| crystal | space group | system | method | result |
|---|---|---|---|---|
| Cr2GeN | Cmcm, orthorhombic | - | r2SCAN | average Cr Bader charge 1.14 e; average Ge Bader charge -0.69 e; average N Bader charge -1.60 e |
| VF4 | Pnnm, orthorhombic | - | r2SCAN+U+rVV10 | average QTAIM atomic volume of V 6.7 Å³; average QTAIM atomic volume of F 14.3 Å³ |
| SrCu4Sn12 | Im-3, cubic | - | r2SCAN | density of states at the Fermi energy 0.41 per eV per atom |
| SrZnOTe | P212121, orthorhombic | - | r2SCAN | V_zz at the Sr nucleus -12.7 ×10²¹ V/m²; strontium electric field gradient (EFG) asymmetry parameter 0.33; modulus of the strontium nuclear quadrupole coupling e²Qq/h 93.9 MHz; highest nuclear quadrupole resonance frequency of strontium 15.5 MHz; V_zz at the Zn nucleus -6.63 ×10²¹ V/m²; zinc electric field gradient (EFG) asymmetry parameter 0.35 |
| TlAgHgF6 | P42nm, tetragonal | - | r2SCAN | 6s-projected local density of states at the Fermi level per eV per thallium atom 0.006; 6p-projected local density of states at the Fermi level per eV per thallium atom 0.002; 4d-projected local density of states at the Fermi level per eV per silver atom 0.54; 5d-projected local density of states at the Fermi level per eV per mercury atom 0.004; 2p-projected local density of states at the Fermi level per eV per fluorine atom 0.023 |
| SrTeO4 | P2/c, monoclinic | - | HSE06 | theoretical smallest valence-to-conduction band separation at the same k-point 3.74 eV; theoretical fundamental gap including spin–orbit effects 3.74 eV; theoretical lowest direct bandgap including spin-orbit interaction 3.74 eV |
| PuBrCl2 | Cc, monoclinic | - | r2SCAN+rVV10 shifted to the HSE06 gap | refractive index for 589 nm light polarised at an angle of 8° to the a-axis 1.79; refractive index n_b at 589 nm 1.83; index of refraction at 589 nm almost perpendicular to the ab-plane 1.89 |
| YIrH6 | R-3m, rhombohedral | - | r2SCAN + SOC | SOC-induced valence-band spin splitting 0.00 meV; α (VB spin splitting) 0.00 eV Å; conduction-electron spin splitting 0.00 meV; SOC-induced spin-splitting parameter α (conduction band) 0.00 eV Å |
| ScMgNi2 | Fm-3m, cubic | - | r2SCAN | modulus of rigidity 40.6 GPa; Young's modulus E 108 GPa; Poisson's ratio 0.33; crystallographic density D_x 5.29 g cm⁻³; B 108 GPa; A_U 0.83 |
| Pt2Ge | I4/mmm, tetragonal | - | r2SCAN | CIE 1976 lightness 82; redness (a*) 0.00; CIELAB yellow-blue coordinate b* 7; CIE 1976 a,b chroma 7 |
| Ba5Sn2P6 | Pbam, orthorhombic | 119Sn Mössbauer resonance | r2SCAN+rVV10 | δ(Sn) relative to CaSnO3 or SnO2 1.59 mm/s; quadrupole splitting ΔE_Q of Sn 0.64 mm/s; V_zz at the Sn nucleus -7.26 ×10²¹ V/m²; tin electric field gradient (EFG) asymmetry parameter 0.58 |
| La2MnNi9 | Cmmm, orthorhombic | - | r2SCAN | modulus of the manganese nuclear quadrupole coupling e²Qq/h 60.8 MHz; highest nuclear quadrupole resonance frequency of manganese 16.7 MHz |
| LiFe6Ge5 | R-3m, rhombohedral | - | r2SCAN | density of states at the Fermi energy 0.41 per eV per atom |
| Rh5IrPt6 | Immm, orthorhombic | - | r2SCAN | CIE 1976 lightness 91; redness (a*) 0.00; CIELAB yellow-blue coordinate b* 2; CIE 1976 a,b chroma 2 |
| Sr3GeO5 | I4cm, tetragonal | - | r2SCAN | average Sr Bader charge 1.60 e; average Ge Bader charge 2.36 e; average O Bader charge -1.43 e |
| CePt5Sb | P-1, triclinic | - | r2SCAN | maximum sphere-projected spin moment 0.84 μB |